Computed values

formula, symmetry, case, theory, remark, result
hydroxylated (-111) face of monoclinic-phase HfO2 with singly coordinated OH at 2.3 nm⁻² and bridging OH at 2.3 nm⁻², -, "band of the bend of OH bonded to two Hf (the lower in wavenumber of 2 such; 2 modes per cell) at the reacting site before the step O-H* + HfCl4 → O-HfCl3* + HCl, simulation cell of 1.3 nm²", DFT-PBEsol, such values missed their lab check in r2SCAN+rVV10, intensity-weighted average harmonic wavenumber 1014 cm^-1
SiBr(CH3)2 adsorbed on W(110), -, -, rev-vdW-DF2, "some starts fell apart, so it may be short-lived", minimum bond length from adsorbed-species bromine to surface tungsten 2.68 Å; intramolecular C–Si bond length of the adsorbed species 1.91 Å; intramolecular Si–Br bond length of the adsorbed species 2.69 Å
"freestanding (100)-oriented Hf0.5Zr0.5O2 thin film 4 cation layers thick, cut from the ferroelectric orthorhombic Pca2_1 phase", -, "polarization along the c axis, alternating Hf/Zr layers, coverage of 2 H2O per 26 Å² on each surface", r2SCAN on r2SCAN+rVV10 geometries, not checked against measurements; sensitive to the arrangement of H, "difference in vacuum energy level, positively poled face minus negatively poled face -0.31 eV"
reaction Ir(EtCp)* + O* → Ir* + cyclo[C(CH2CH3)(O)CHCHCHCH]* on Ir(111), -, -, rev-vdW-DF2, "this method missed its lab check; the saddle is only one stage's, and another may be higher; the barrier may be too low, as DFT didn't follow the whole path; DFT didn't follow the whole path", activation barrier from reactants adsorbed at infinite separation 2.31 eV
Rh(CH3C(O)CHC(CH2)O)(C2H4)2 adsorbed on Rh(111) precovered with 23.5 B per nm², -, A = 1.57 nm², optB88-vdW//rev-vdW-DF2, the same calculation in rev-vdW-DF2 missed its lab check on clean surfaces; the surface itself rearranges; the layer rearranges into a lower form than its reference; the search may have missed a lower arrangement of the layer, "energy of formation from Rh(s), CH4(g), H2O(g) and H2(g) 6.34 eV"
"MoO2Cl2 adsorbate on a clean NiSi(010) substrate, space group Pnma (No. 62, standard setting), b shortest", -, "non-dissociative adsorption, θ = 0.89 nm⁻²", r2SCAN+rVV10, "the thin slab distorts; the surface is metastable, as it has a lower form", surface preparation energy (distortion to the adsorption geometry) 0.66 eV; adsorbate preparation energy 5.98 eV; interaction energy of adsorbate and substrate frozen in their adsorbed geometries -10.61 eV; nonlocal dispersion contribution to the adsorption energy -0.60 eV; adsorption ΔZPE 0.03 eV; highest-frequency harmonic mode of the adsorbate 798 cm^-1
[Mn(H2O)6]²⁺(aq) + C6H5N3(aq) ⇌ [Mn(C6H5N3)(H2O)5]²⁺(aq) + H2O, -, "ligand, in any protonation state: benzotriazole", PBE0-D3(BJ)/SMD//B3LYP-D4 with 12 explicit outer waters, the same calculation in ωB97M-V/SMD missed its lab check; the method's mean absolute error on like measurements is 2.2 log units, log10 of the stability constant at 25 °C 0.5
beta-Ga2O3, C2/m, "As on O's site, on the O site with 3 Ga neighbours at a mean 1.87 Å, net spin 1 μB at charge +2 and 0 μB at charge +1, in a metastable form at charge +2", DD-r2SCAN, one charge is never the lowest (negative U); the host also self-traps holes; such values missed their lab check, "vertical PL energy, valence band hole captured by the defect at q = +1 0.78 eV; vertical absorption energy for exciting a valence band electron to the defect at charge +2 3.19 eV"